Simulation summary

1. In3Al2AsSb4 (Imm2), V_Sb^0 center (site 3 of 4), 30-atom cell, from the pure elements: r²SCAN formation energy E_f 3.9 eV
2. Sc2Mo2C3 (C2/m): TASK calculated bandgap 0.0 eV
3. (010) RuBiSb surface (P21/c), 10.2 Å film: PBEsol (remark: doubtful) WF 4.4 eV
4. Cs2VCl4Br2 (I4/mmm): r2SCAN-L magnetization M 0.1 μ_B/atom